First-principles data

[HISS] an O vacancy near the interface of amorphous Al2O3 on monolayer MoS2, 2.6 Å into the amorphous Al2O3 from interface 2, at a site bonded to 3 Al (remark: one site in one model; a nearby site is lower; a lower state of another sort isn't counted; not converged with the cell's size; a lower structure may be missing; the same calculation in HSE06 missed its lab check): transition level above valence band of monolayer MoS2 (+2/+1) = 1.93 eV
[HSE06+D3(BJ)] an O vacancy with added H near the interface of amorphous HfO2 on monolayer MoS2, 1.1 Å into the amorphous HfO2 from interface 1 (remark: one site in one model; one charge is only metastable; includes a wider rearrangement of the stack; its depth differs with its charge; this method missed its lab check): transition level above valence band of monolayer MoS2 (+1/-2) = 2.44 eV, transition level above valence band of monolayer MoS2 (-1/-2) = 2.38 eV, transition level above valence band of monolayer MoS2 (-2/-3) = 2.81 eV
[HSE06+D3(BJ)] an O vacancy near the interface of amorphous SiO2 on monolayer MoS2, 1.8 Å into the amorphous SiO2 from interface 1 (remark: one site in one model; a metastable level; includes a wider rearrangement of the stack; this method missed its lab check): transition level above valence band of monolayer MoS2 (+2/+1) = 1.42 eV